## RbBi2SeO3F5 [P21/c]
HSE06 results
calculated direct gap Eg^dir: 4.80 eV
calculated Eg (with SOC): 3.96 eV
calculated minimum direct band gap with spin-orbit coupling: 3.96 eV